Computed values

crystal; space group; system; method; remark; result
HfNi₂Si₂; P4/nmm; substitutional Zr on the Hf site, 1 out of 8; WC; -; density of states N(E) averaged over approximately E_F ± 0.4 eV 0.458 states/eV per atom
NaP; P212121; (001) surface, 10.0 Å film; HSE06; -; E_surf 0.3 J/m²
RhRuZr₄; P4/mmm; neutral Zr on the Rh site, vs. pure elements, 24 atoms/cell; r2SCAN+rVV10; doubtful: it includes the strain energy of another functional's geometry; defect formation energy 2.7 eV
(100) Fe₃Mn₂Ni₂ surface; C2/m; 9.9 Å thick layer; HSE06; not the ground state; calculated bandgap 0.0 eV